Computed values

PBEsol run on TiN in Fm-3m, A step (close-packed, with a square microfacet) on the N-ended (111) surface, unreconstructed, one layer high, from the vicinal (335) surface with terraces 9.5 Å wide, lowest-energy edge termination in PBEsol at midway chemical potentials, whose least coordinated atom is N with 3 neighbours, with 0.33 fewer N atoms per period than the crystal and its terraces would have, for the Ti atom with 5 neighbours within 2.53 Å finished: outward displacement from the bulk site (normal to the vicinal surface) = -0.10 Å, mean change in its bond lengths from the bulk = -4.3 %, centre of its occupied d states (relative to the Fermi level) = -3.57 eV
r²SCAN run on Nb(100) in Im-3m, surface relaxed with 1×1 periodicity, 16.5 Å slab terminated at a 1.65 Å interplanar gap, Nb lying 1.43 Å inward of the highest surface atom finished: outward displacement from the bulk site = 0.00 Å, lateral displacement from the bulk site = 0.00 Å, Bader charge = 0.00 e, shortest Nb-Nb distance = 2.737 Å
PBEsol run on RuAl in Pm-3m, [1-10] step on the (110) surface, unreconstructed monolayer-high step on vicinal (3 3 -1) with 8.9 Å wide terraces, second most favorable edge termination in PBEsol at the midpoint of the chemical potential range, 7-fold Ru as its least coordinated atom, Al-deficient by 0.5 atoms per step repeat compared with bulk plus terraces, at the 9-fold coordinated Al atom with a 3.09 Å bond cutoff finished: outward displacement from the bulk site (normal to the vicinal surface) = 0.01 Å, mean change in its bond lengths from the bulk = -0.6 %
PBEsol run on CoSi2, type A step (close-packed edge, {100}-type riser) between (111) terraces, fluorite structure, unreconstructed, terrace ending in a whole Si-Co-Si layer, one layer high, from the vicinal (335) surface with terraces 11.9 Å wide, second lowest-energy edge termination in PBEsol at midway chemical potentials, whose least coordinated atom is Si with 5 neighbours, stoichiometric, mean over the Co atoms with 7 neighbours within 2.76 Å finished: outward displacement from the bulk site (normal to the vicinal surface) = 0.01 Å, mean change in its bond lengths from the bulk = -0.6 %, centre of its occupied d states (relative to the Fermi level) = -2.21 eV